Mg2ZnTe3 (Cc, monoclinic) (temperature: 300, mass of: Te, mass: 32.1) was studied in Boltzmann equation in r²SCAN+rVV10, with Te's mass set to 32.1, where its r2SCAN BTE 4ph share of heat-carrying phonon scattering at room temperature with mass substitution on one element equals 11.4 %, its mean free path above which phonons carry half of the heat at room temperature (Boltzmann transport equation, r²SCAN, altered mass for one element) equals 163.4 nm, its r2SCAN phonon thermal conductivity in the a direction at room temperature from Boltzmann transport theory with one element's mass artificially altered equals 7.84 W/(m·K), its κ_l,b (300 K, BTE, r2SCAN, mass substitution on one element) equals 6.70 W/(m·K) and its lattice thermal conductivity along the c axis at room temperature (BTE, r2SCAN, one element's mass modified) equals 7.95 W/(m·K).